DFT results

Formula; Space group; System; experiment; Functional; Remark; Result
BaCaSn2O6; P4/mmm; -; -; MACE-MPA-0 (machine-learned potential); -; formation energy -2.3 eV/atom
tetragonal MgSr2TeO6; P4/mmm; -; -; PBEsol; doubtful: it includes the strain energy of another functional's geometry; formation energy -2.0 eV/atom
hexagonal Ti4InAlN2; P-6m2; -; -; PBE; -; formation energy -1.1 eV/atom
FeCoB2; I-4m2; -; -; PET-OMat-S (machine-learned potential); without LO-TO splitting; highest zone-center phonon frequency 732 cm-1
orthorhombic Ba3LaAs2; Immm; -; -; PBE; -; density of states within about 0.2 eV of the Fermi level 0.885 states/eV per atom
triclinic Mg2Cd2ZnHgTe6; P1; -; -; LDA; -; volume 32 Å³/atom
HfSnS4; -; freestanding sheet; -; revPBE; -; ionization energy 6.4 eV
monoclinic SnWO5; Pm; (001)-plane biaxial strain: -1.6%; -; r2SCAN; doubtful; hole mass (harmonic mean over directions) 2.070 m_e
trigonal Pb2Si4CGe5; P3m1; -; -; revPBE; -; density of states within about 0.4 eV of the Fermi level 0.366 states/eV per atom
trigonal ScInAlN3; P3m1; -0.75% [11-20] uniaxial strain; -; r2SCAN; -; "hole mass (harmonic mean over directions) 0.861 m_e; energy relative to the unstrained cell 0.638 meV/atom; uniaxial stress, positive in tension -2.552 GPa"
InN; F-43m; -; InN (wurtzite, P63mc): bulk modulus 125 GPa (X-ray diffraction); PBE; -; bulk modulus 112 GPa
rhombohedral YGa3O6; R3; (0001)-plane biaxial strain: -2%; -; PBE; -; volume 11 Å³/atom